crystal, symmetry, system, theory, remark, ΔE_f [eV atom⁻¹]
ZrMoGe, Pnma, -, r²SCAN+SOC, doubtful: it includes the strain energy of another functional's geometry, -0.7
Mg₂NiCu, "Fm3̄m, #225", -, DFT-LDA, -, -0.1
ScIn₂Se₄, "R3̄m, #166", "atomically thin sheet, 1-layer slab", rev-vdW-DF2, -, -0.8
InAl4As2Sb3, R3m, -, OFR2, doubtful: it includes the strain energy of another functional's geometry, -0.3
NiAl2B2, P4/mbm, -, GGA-PBEsol, -, -0.2
Cd₆S₅O, "R3, #146", -, GGA-PBEsol, -, -0.7
FeMn2Pd2Ni3, P2/m, -, r²SCAN+rVV10, not the ground state, -0.2
Na₄MoN₂S₂, "P1̄, #2", -, HSE, -, -0.7